formula; space group; case; method; remark; result
rock salt Al0.83Sc0.17N with O on 6.25% of the anion sites and compensating vacancies on 2.08% of the cation sites; -; stress-free, one quasi-random Al39Sc8N45O3 cell; r2SCAN+rVV10; -; "effective coordination number of Al 5.9; d_mean(Al), bond length 2.036 Å; effective coordination number of Sc 5.9; d_mean(Sc), bond length 2.137 Å; effective coordination number of N 5.8; d_mean(N), bond length 2.050 Å"
P-adsorbed RhSi(011) (MnP-type, Si-terminated, axes b < a < c); -; slab area 1.58 × 10⁻¹⁴ cm² per cell; optB88-vdW//rev-vdW-DF2; "not checked against measurements; at best metastable in rev-vdW-DF2"; average formation energy per adsorbate at a coverage of 16.4 nm⁻², relative to gas-phase PH₃ and H₂ -0.38 eV
[SiO₂(OH)₂]²⁻ + C₂H₄O₂ ⇌ [SiO₂(C₂H₃O₂)(OH)]²⁻ + H₂O in water; -; ligand, in any protonation state: acetate; ωB97M-V/SMD//B3LYP-D4 with 12 explicit outer waters plus a DLPNO-CCSD(T) correction found without them; not checked against measurements, and ωB97M-V/SMD's mean absolute error on binding constants is 1.8 log units; logarithmic equilibrium constant log K at 25 °C -0.2
barium nickel silicide (Ba₂NiSi₃); P6̄2m, #189; r2SCAN-relaxed structure; HSE06 + Boltzmann transport with a constant relaxation time; "the same calculation in r2SCAN missed its lab check on Hall coefficients for a constant mean free path; the mean Hall coefficient's sign depends on the scattering that is assumed; so anisotropic that a polycrystal's value can lie far from the mean"; "low-field ordinary Hall constant at 295 K for a field applied along the a direction (positive if hole-like) 4.27 ×10⁻¹⁰ m³/C; 295 K low-field ordinary Hall coefficient (B along c, electrons negative, holes positive) 22.5 ×10⁻¹⁰ m³/C; low-field ordinary Hall constant at 295 K, averaged over field directions (positive if hole-like) 10.4 ×10⁻¹⁰ m³/C"
orthorhombic Hf0.5Zr0.5O2 between W(001) electrodes; -; model's 23 O atoms bonded to two Zr and one Hf in the orthorhombic Hf0.5Zr0.5O2 in a stack; PBEsol on r2SCAN geometries; "atoms' shifts narrowly missed their lab check; one small model of the interface; the shift's zero is unsure by a few tenths of an eV"; "mean initial-state O 1s binding-energy shift (relative to the mean line 3 to 5.5 Å from the metal in the orthorhombic Hf0.5Zr0.5O2) -0.25 eV; lowest initial-state O 1s binding-energy shift (relative to the mean line 3 to 5.5 Å from the metal in the orthorhombic Hf0.5Zr0.5O2) -0.44 eV; highest initial-state O 1s binding-energy shift (relative to the mean line 3 to 5.5 Å from the metal in the orthorhombic Hf0.5Zr0.5O2) 0.14 eV"
wurtzite BeO; -; vacancy on O's site, neutral point defects, number density 1·10²⁰ cm⁻³; HSE06 (partly with r2SCAN force constants) + T-matrix and Boltzmann transport; "the same calculation in r2SCAN missed its lab check; a lower structure may have been missed; this charge state may not be the stable one"; "phonon thermal conductivity normal to the c-axis at 300 K 246 W/mK; lattice contribution to the thermal conductivity in the c direction at 300 K 247 W/mK"
wurtzite GaN co-doped with Mg (4.17% of cation sites) and Sn (4.17% of cation sites); -; fully relaxed, single Ga₄₄Mg₂Sn₂N₄₈ SQS, single domain; DFT (LDA); the same calculation in r2SCAN+rVV10 missed its lab check; "d33 piezoelectric coefficient 3.2 pm/V; d31 piezoelectric coefficient -1.7 pm/V; d15 piezoelectric coefficient -3.7 pm/V; thin-film piezoelectric coefficient d33,f along c, substrate-clamped 2.30 pm/V"
nickel silicide (NiSi); Pnma, #62; point defect Ru_Ni; PBEsol + defect scattering theory; not checked against measurements; average residual resistivity per at.% over crystal directions, dilute limit 9.51 μΩ cm per at.%
CO₂ adsorbed on the Rh(111) surface precovered with 6.0 × 10^14 CO/cm²; -; slab area 1.01 × 10⁻¹⁴ cm² per cell; rev-vdW-DF2; this method missed its lab check on clean surfaces; "ΔE_ads (negative for stable adsorption) -0.31 eV; change in adsorption energy relative to the clean surface (positive = weaker binding) -0.14 eV"
amorphous In-Ga-Zn oxide (In:Ga:Zn = 3:1:2); -; "O atom (bonded to 2 In, 1 Ga and 1 Zn; 2.27 Å from the defect) at interstitial H (charge +1; as a hydroxyl; nearest metals Zn at 2.5 Å, Ga at 2.5 Å, In at 2.6 Å, In at 2.8 Å and In at 2.9 Å)"; DFT-r2SCAN; "not checked against measurements; a learned potential made the glass; without the cell's charged background, about 0.2 eV higher per unit of positive charge; with the core hole its sign may differ"; "O 1s XPS binding energy shift (initial-state approximation) referenced to the mean of all O sites in the defect-free film 0.50 eV; initial-state chemical shift of the O 1s XPS binding energy from the same atom's defect-free value 0.37 eV"
gaseous ScOBr; -; name: bromooxoscandium; ωB97X-D3(BJ); -; ZPE 0.090 eV
alpha-quartz SiO2; P3221; interstitial Na, charge 0, spin 1/2, about C1 symmetry, nucleus: O with 2 Si at 1.60 to 1.72 Å and 1 Na at 2.18 Å, 1.72 Å from the atom with the most spin; DFT-HSE06; this charge is never the stable one; "¹⁷O Fermi contact term -30.8 MHz; A_dip(¹⁷O) (A∥ = A_iso + 2A_dip) -2.51 MHz; ¹⁷O NQCC -5.81 MHz; electric field gradient asymmetry parameter 0.29; net unpaired spin inside the atomic Voronoi polyhedron 0.022 electrons; l = 0 projected spin population in the atom's PAW sphere 0.003 electrons"
Al(N(CH₃)₂)2Br* → Al(N(CH₃)₂)2* + Br* on the Al-terminated γ-TiAl(110) surface; -; -; harmonic transition-state theory on optB88-vdW//rev-vdW-DF2; the same calculation in rev-vdW-DF2 missed its lab check on barriers; "decadic logarithm of the forward rate coefficient in s⁻¹ at 200 °C 9.3; decadic logarithm of the forward rate coefficient in s⁻¹ at 300 °C 9.9; decadic logarithm of the forward rate coefficient in s⁻¹ at 400 °C 10.3; log10 of the reverse rate coefficient in s⁻¹ per surface site at 300 °C, for unit coverages of the reacting species 11.3; log10 of the reaction probability per incident gas molecule at 300 °C 0.0"
amorphous multicomponent oxide with In, Ga and Zn cations in a mole ratio of 2:3:1; -; "O atom (bonded to 4 In; 3.19 Å from the defect) at interstitial H (charge -1; as a hydroxyl; nearest metals Ga at 2.3 Å, Ga at 2.4 Å, Ga at 2.5 Å, In at 2.5 Å and In at 2.8 Å)"; DFT-r2SCAN; "not checked against measurements; a learned potential made the glass; it may ionize in a larger cell; metals trap two of the electrons, and in HSE06 such forms are almost never as stable as charge +1; without the cell's charged background, about 0.2 eV higher per unit of positive charge; with the core hole its sign may differ"; "O 1s XPS binding energy shift (initial-state approximation) referenced to the mean of all O sites in the defect-free film -0.16 eV; initial-state chemical shift of the O 1s XPS binding energy from the same atom's defect-free value -0.20 eV"
sulfur at a Σ = 19 (331)[11̄0] symmetrical tilt boundary in an fcc copper bicrystal; -; areal solute density 1/1.11 nm⁻²; DFT-PBEsol; only its sign in r2SCAN was checked against measurements; Rice-Wang change in work of separation per solute atom, solute at its most stable site on either fracture surface (negative if embrittling) -1.69 eV
the reaction SiCH3* + H* → CH4* + Si* on Si-terminated tetragonal MoSi2(112); -; -; harmonic transition-state theory on RPBE//rev-vdW-DF2; the surface itself rearranges; "log₁₀(k_1/s⁻¹), forward step, per site with θ = 1 for each adsorbed reactant, T = 200 °C -8.7; log₁₀(k_1/s⁻¹), forward step, per site with θ = 1 for each adsorbed reactant, T = 300 °C -4.8; log₁₀(k_1/s⁻¹), forward step, per site with θ = 1 for each adsorbed reactant, T = 400 °C -2.1; log10 of the reverse rate coefficient in s⁻¹ per surface site at 300 °C, for unit coverages of the reacting species -5.4"